Task: estimate the HSE06 on r²SCAN geometries result for an O atom (bonded to 3 In and 1 Zn; 3.38 Å from the defect) at an O vacancy holding one H (charge +1; as H on metal; the missing O was bonded to 1 In, 1 Ga and 1 Zn; nearest metals Zn at 1.8 Å, Ga at 2.2 Å, In at 2.2 Å, Ga at 3.2 Å and Zn at 3.7 Å) in amorphous InGaZnO4 with a low mass density of 4.75 g cm⁻³ (remark: such values missed their lab check; a learned potential made the glass).
Answer: NQCC C_Q for ¹⁷O 2.50 MHz